DFT results

Task: estimate the PBEsol result for 6-atom Co cluster on CH₃-covered Si(111) with full coverage of one CH₃ on each top-layer Si atom (lowest-energy geometry found, no chemical reaction with the support) (remark: the same calculation in r2SCAN+rVV10 missed its lab check; a larger cell may hold a lower, longer shape; rests on an intact structure that is metastable against reacting with the surface).
Answer: energy per atom relative to the bulk metal 2.45 eV, binding energy per atom against free atoms (positive if bound) 3.37 eV and energy to split into adsorbed clusters of 3 and 3 atoms -7.96 eV

Q: What does PBEsol give for a 6-atom Ru nucleus on low-cristobalite SiO₂(101) covered with 4.9 Si-CH₃ moieties per nm² (lowest-energy geometry found, no chemical reaction with the support) (remark: the same calculation in r2SCAN+rVV10 missed its lab check)?
A: The energy per atom relative to the bulk metal is 3.29 eV and the binding energy per atom against free atoms (positive if bound) is 4.48 eV.